Computed values

Ti2CN [P-3m1] by LAK (remark: doubtful: it includes the strain energy of another functional's geometry) -> formation energy -1.40 eV per atom
In4Ga2P3As3 [Cm], -3% biaxial strain in the (001) plane by PET-OMat-S+D3(BJ) (machine-learned potential) -> volume 24.1 Å³ per atom
TiVCN [P4/mmm], ε_[001] = +1%, uniaxial by DFT (PBEsol) (remark: doubtful) -> energy relative to the unstrained cell 1.972 meV/atom
Ba2PbTiO6 [Pmm2], ε_[100] = -1.2%, uniaxial by DFT (PBEsol) -> computed band gap 0.41 eV
Li6NBr3 [I4/m] by DFT (r2SCAN) -> mean electron effective mass 0.36 electron masses
Ga3AlN4 [Pm], under an applied pressure of 20 GPa by DFT (PBEsol) -> mean electron effective mass 0.25 electron masses
SnPBr [P3m1] by rVV10 (remark: doubtful: the cell is unstable against strain in DFT) -> elastic constant C11 36.88 GPa, elastic constant C12 68.51 GPa, elastic constant C13 18.24 GPa, elastic constant C33 33.07 GPa, elastic constant C44 -21.23 GPa
Sr2HfSnO6 [P4/mmm] by DFT-LDA -> formation energy -3.11 eV per atom